DFT-PBEsol predicts that zinc-blende-type GaN alloyed with Be and Zr at cation fractions of 4.17% and 4.17%, respectively (zero pressure, one Ga44Be2Zr2N48 SQS) (remark: not checked against measurements) has a lattice parameter a of 4.498 Å. r2SCAN+rVV10 predicts that zinc-blende-type GaN alloyed with Sr and Ti at cation fractions of 4.17% and 4.17%, respectively (zero pressure, one Ga44Sr2Ti2N48 SQS) (remark: not checked against measurements) has a lattice parameter a of 4.536 Å. DFT (LDA) gives Zn0.67Mg0.33O, layered hexagonal, buckling suppressed by constraint, La dopant on 8.33% and compensating V_cation on 4.17% of cation sites (zero pressure, one Zn26Mg16La4O48 SQS) (remark: not checked against measurements) a lattice parameter a of 3.478 Å and a lattice parameter c of 4.339 Å. r2SCAN+rVV10 predicts that rock-salt AlN co-doped with 6.25 at.% Mg and 2.08 at.% W (cation basis) (zero pressure, one Al44Mg3WN48 SQS) (remark: not checked against measurements) has a lattice parameter a of 4.060 Å. DFT (LDA) predicts that a superlattice of alternating rutile TiO2 and SiO2 layers in the (101) orientation (m = 3 and n = 1 cation layers, stress σ = 0, SG P21/c, parent rutile basis) (remark: not checked against measurements) has a lattice parameter a of 4.441 Å, a lattice parameter b of 4.447 Å, a c of 2.878 Å, a unit-cell volume per formula unit (V/Z) of 28.42 Å³ and a largest deviation of α, β or γ from 90° of 0.5 deg. DFT-PBEsol gives rock-salt ZnO co-doped with 25 at.% Na and 25 at.% In (cation basis) (zero pressure, one Zn24Na12In12O48 SQS) (remark: not checked against measurements) a lattice parameter a of 4.456 Å. DFT (LDA) predicts that layered hexagonal (held flat) GaN with Ca on 4.17% of the cation sites and Ge on 4.17% of the cation sites (stress-free, one quasi-random Ga44Ca2Ge2N48 cell) (remark: not checked against measurements) has a lattice parameter a of 3.309 Å and a lattice parameter c of 4.638 Å. DFT-r2SCAN gives rock salt ZnO with S on 2.08% of the anion sites (variable-cell relaxation to zero stress, Zn48O47S supercell) (remark: not checked against measurements) a lattice parameter a of 4.286 Å.